First-principles data

Calculations on Mg2Hf2Sc (I4/mmm) with PET-OMat-S (machine-learned potential) yield a second-order elastic constant C44 of 52.90 GPa, a Hill-averaged Poisson ratio of 0.284, a polycrystalline longitudinal sound velocity of 4.037 km s⁻¹, a polycrystalline transverse sound velocity of 2.217 km s⁻¹ and a ΘD (elastic) of 261.0 K.
Calculations on NbSiSe (P4/nmm) (biaxially strained by -0.8% in the (001) plane) with r2SCAN+D3(BJ) yield a strain along the (001) plane normal of 0.822 %.
With evGW0@r2SCAN, we obtain for Ba4YSbO8 (Cmmm) a theoretical minimum direct band gap of 4.949 eV.
Calculations on C4H5N3Se5 (P-1) with rVV10 (remark: doubtful: the cell isn't fully relaxed) yield a lowest q = 0 optical phonon frequency ν_opt (minus sign if imaginary) of 29.46 cm-1.
Calculations on La3Ni2Sn7 (Cmmm) with GAM yield an average DOS within approximately ±0.4 eV of the Fermi level of 0.483 states/eV per atom.
With r2SCAN+rVV10, we obtain for MoO3-II (P21/m) (+3% shear strain between [100] and [010]) a mean nearest-neighbor separation of 1.759 Å, a shortest O nearest-neighbour distance of 1.674 Å and a distance from O to its farthest first-shell neighbor of 1.944 Å.
Calculations on RuGe (Pnma) with BLYP yield an average DOS within approximately ±0.2 eV of the Fermi level of 0.831 states/eV per atom.
With DFT-r2SCAN, we obtain for RuAs4 (C2221) a formation energy per atom of -0.25 eV atom⁻¹.
With PET-OMat-S (machine-learned potential), we obtain for Ga2Al4Sb5P (P3m1) an incompressibility of 50 GPa.
With HSE06+D3, we obtain for In4Se5S3 (Cm) (Cm order with 44% unlike pairs) a volume of 25.1 Å^3/atom.
With HSE12s, we obtain for CuAuLi8 (I4_1/a) (biaxially strained by +0.5% in the (001) plane) a volume of 16.6 Å^3/atom.
Calculations on SrBiFeSnO6 (R3) (lattice fixed to that of SrBiFeTiO6) with DFT-HSE06 yield a second-order elastic constant C44 of 80.63 GPa, a largest single-site spin moment (m_max) of 4.164 Bohr magnetons, a Hill-averaged Poisson ratio of 0.309, a polycrystalline longitudinal sound velocity of 6.015 km s⁻¹, a polycrystalline transverse sound velocity of 3.163 km s⁻¹ and a ΘD (elastic) of 455.6 K.
Calculations on GaFe (Pm-3m) with GAM (remark: doubtful: it relaxed to a cell whose proportions differ from the given one's by over 8%) yield a net spin moment of 1.16 μB/atom.
Calculations on Ir6LiAl5 (Cmmm) (+1.5% uniaxial strain along [001]) with DFT-r2SCAN yield an average DOS within approximately ±0.4 eV of the Fermi level of 0.184 states/eV per atom and a uniaxial stress σ (positive in tension) of 4.939 GPa.
Calculations on Cu2TiN2 (P-3m1) with DFT-HSE06 yield an average DOS within approximately ±0.2 eV of the Fermi level of 0.117 states/eV per atom, a Voigt–Reuss–Hill shear modulus of 94.46 GPa, an isotropic Young's modulus in the Voigt–Reuss–Hill (VRH) scheme of 240.2 GPa, a second-order elastic constant C11 of 373.5 GPa, a second-order elastic constant C12 of 112.1 GPa and a second-order elastic constant C13 of 119.4 GPa.
Calculations on Y2Ag2MgGa2 (P-1) (P-1 ordered phase) with HSE03+SOC yield a theoretical bandgap energy of 0.00 eV.